Computed values

At the HSE12s level, an intermetallic NbMo2Al8(100) slab [#12] (t_film = 9.1 Å) (remark: doubtful: it includes the strain energy of another functional's geometry) shows a surface energy of 2.26 J/m2.
At the r²SCAN level, a Hf4C2AsS(11-20) slab [#187] (t_film = 8.4 Å) shows a work function of 3.65 eV.
According to PBEsol, YCuOS [#129] has a volume of 14.6 Å³/atom.
According to PBEsol, substitutional vanadium on the Al site in NiAl2O4 (nickel(II) aluminate) [#141] (1 out of 8) (remark: doubtful) has a density of states within about 0.4 eV of the Fermi level of 0.469 states/eV per atom, a spin polarisation near the Fermi level of -99.94 %, a net spin moment of the cell of 6 μB and a largest spin moment on one atom of 1.458 μB.
At the HSE06+D3 level, a sheet of Zr2S3Se [Pmn21] (4 layers) shows a mean distance to the nearest neighbour of 2.574 Å, a height between the outermost atoms of 21.70 Å and a mean spacing of the layers of 6.217 Å.
At the PBEsol level, intermetallic Ba9In4 [#87] shows a density of states within about 0.4 eV of the Fermi level of 1.135 states/eV per atom.
According to r²SCAN, ordered In0.5Ga0.5BAs2 [#1] has a formation energy of -0.06 eV/atom.
According to HSE06, the (010) surface of KAuCl2 [C2/m] (14.8 Å film) has a calculated band gap of 4.84 eV.
According to r²SCAN, an intermetallic IrPt4Pd3(100) slab [#139] (t_film = 3.9 Å) has a work function of 5.44 eV.
At the PET-MAD-S 1.6 (machine-learned potential) level, the (001) surface of SrMg2Pt [Cmcm] (16.2 Å film) shows a surface energy of 0.72 J/m2.
At the MACE-MPA-0 (machine-learned potential) level, Ca2MnO4 [Pbam] shows a volume of 12.1 Å³/atom.
According to PBEsol, substitutional Ga on the Zn site (site 2 of 3) in zinc orthosilicate-V [#74] (1 out of 8) has a substitution energy of 1.19 eV.
According to PBEsol, Ta4CoSi (tantalum cobalt silicide) [#124] has a bulk modulus of 228 GPa.
At the HSE06 level, the (100) surface of YbNi2Ge2 [I4/mmm] (4.0 Å film) (remark: doubtful) shows a density of states within about 0.2 eV of the Fermi level of 0.527 states/eV per atom.
At the r²SCAN level, a two-dimensional (2D) nanosheet of Sn2S3 (ditin trisulfide) shows an electron affinity of 4.59 eV.
According to HSE06, substitutional Cd on the Mg site (site 1 of 4) in intermetallic Mg9In2Al [#123] (1 out of 36) has a density of states within about 0.4 eV of the Fermi level of 0.345 states/eV per atom.
According to HSE06, Sn substituting for Al (site 4 of 4) in WMoPtAl9 [P312] (1 in 27) (remark: doubtful: it includes the strain energy of another functional's geometry) has a substitution energy of 1.02 eV.
At the HSEsol level, a slab model of the (100) surface of BaRuIrAs2 (barium ruthenium iridium arsenide) (slab thickness of about 8 Å) shows a calculated band gap of 0.00 eV.
According to r²SCAN, AgCuHgSnTe4 [#82] has a lattice constant a of 6.404 Å and a lattice constant c of 12.51 Å.
At the OFR2 level, neutral Li at an interstitial site in Mg2CoWO6 (magnesium cobalt tungsten oxide) [#146] (40 atoms per supercell) shows a net spin moment of the cell of 11 μB and a largest spin moment on one atom of 2.524 μB.
At the PBEsol level, an intermetallic PtIn2(101) slab [#140] (t_film = 4.2 Å) shows a calculated band gap of 0.00 eV.
According to r2SCAN+SOC, the (100) surface of Y2HfGa2 [P4/mbm] (7.3 Å film) (remark: doubtful: it includes the strain energy of another functional's geometry) has a surface energy of 1.71 J/m2.
According to MACE-MPA-0+D3(BJ) (machine-learned potential), S substituting for O (next to 6 Sr) in BaSr3O4 [Pm-3m] (1 in 16) has a substitution energy of 1.84 eV.
According to r²SCAN, substitutional Ti on the In site in CuAu-ordered copper indium disulfide [#115] (1 out of 8) has a substitution energy of -1.38 eV.